Formula & Functional & Remark & Result \\
\hline
Sb on amorphous ZrO2 & r2SCAN with HSE06 band edges & a learned potential made the glass; doubtful & p-type SBH 3.33 eV \\
Ti$_3$Co/a-SiO$_2$ & r2SCAN with HSE06 band edges & a learned potential made the glass; doubtful & p-type SBH 5.57 eV \\
NbRu/a-ZrO$_2$ & r2SCAN with HSE06 band edges & a learned potential made the glass; doubtful & p-type SBH 3.88 eV \\
W3Ta on amorphous Al2O3 & r2SCAN with HSE06 band edges & a learned potential made the glass; doubtful & p-type SBH 4.34 eV \\
Mo$_3$V/a-ZrO$_2$ & r2SCAN with HSE06 band edges & a learned potential made the glass; doubtful & p-type SBH 3.96 eV \\
NbV/a-ZrO$_2$ & r2SCAN with HSE06 band edges & a learned potential made the glass; doubtful & p-type SBH 4.04 eV \\
amorphous Sc0.6Al0.4O0.91N0.39 on GaN & r2SCAN with hybrid band edges & a learned potential made the glass & hole injection barrier -0.0310 eV \\
tetragonal Pb$_2$ZrTiO$_6$(100) [perovskite (110)] contacted by cubic Ag(100), lattice match 4 & r2SCAN+rVV10 with HSE06 band edges & this method failed a lab check: a barrier's change between two metals on one substrate & p-type SBH 2.48 eV \\
amorphous La0.8Si0.2O1.6 on GaN & r2SCAN with hybrid band edges & a learned potential made the glass & hole injection barrier 0.407 eV \\
Fm-3m Rh2P(100) on P4/nmm Bi2OS2(001) & r2SCAN+rVV10 with HSE06 band edges & this method failed a lab check: a barrier's change between two metals on one substrate & p-type SBH 1.63 eV \\
Bi$_3$Pt/a-ZrO$_2$ & r2SCAN with HSE06 band edges & a learned potential made the glass; doubtful & p-type SBH 3.69 eV \\
InTi/a-SiO$_2$ & r2SCAN with HSE06 band edges & a learned potential made the glass; doubtful & p-type SBH 5.08 eV \\
Nb3Zr on amorphous SiO2 & r2SCAN with HSE06 band edges & a learned potential made the glass; doubtful & p-type SBH 5.57 eV \\
MgTa/a-Al$_2$O$_3$ & r2SCAN with HSE06 band edges & a learned potential made the glass; doubtful & p-type SBH 4.88 eV \\
MgNi/a-SiO$_2$ & r2SCAN with HSE06 band edges & a learned potential made the glass; doubtful & p-type SBH 5.97 eV \\
rhombohedral Bi$_2$Se$_3$(0001) contacted by tetragonal Ta$_2$B(101) & r2SCAN+rVV10 with HSE06 band edges & this method failed a lab check: a barrier's change between two metals on one substrate & p-type SBH 0.636 eV \\
Cmcm Fe3Al2Si4(010) on Fm-3m PbSe(110) & r2SCAN+rVV10 with HSE06 band edges & this method failed a lab check: a barrier's change between two metals on one substrate & p-type SBH 0.394 eV \\
a-Al$_{0.7}$Y$_{0.3}$O$_{1.5}$ on top of GaN & r2SCAN with hybrid band edges & a learned potential made the glass & hole injection barrier 1.38 eV \\
Al$_3$Hf/a-HfSiO$_4$ & r2SCAN with HSE06 band edges & a learned potential made the glass; doubtful & p-type SBH 4.88 eV \\
HfMo/a-ZrO$_2$ & r2SCAN with HSE06 band edges & a learned potential made the glass; doubtful & p-type SBH 4.17 eV \\
Ni/a-HfO$_2$ & r2SCAN with HSE06 band edges & a learned potential made the glass; doubtful & p-type SBH 3.66 eV \\
ReTa/a-HfO$_2$ & r2SCAN with HSE06 band edges & a learned potential made the glass; doubtful & p-type SBH 4.04 eV \\
Ti$_3$Ni/a-HfO$_2$ & r2SCAN with HSE06 band edges & a learned potential made the glass; doubtful & p-type SBH 4.31 eV \\
tetragonal Bi$_2$OS$_2$(001) contacted by tetragonal In(101) & r2SCAN+rVV10 with HSE06 band edges & this method failed a lab check: a barrier's change between two metals on one substrate & p-type SBH 1.44 eV \\